Calculated properties

r2SCAN run on intergranular diffusion of Ge along the Σ5 (310)[001] symmetrical tilt boundary in fcc Au (remark: this method missed its lab check) finished: migration energy of the substitutional germanium–gold vacancy complex along [001] = 0.56 eV, migration energy of the substitutional germanium–gold vacancy complex along [1-30] = 0.56 eV, barrier to germanium migration by an interstitial or interstitialcy mechanism along [001] = 0.43 eV, barrier to germanium migration by an interstitial or interstitialcy mechanism along [1-30] = 0.83 eV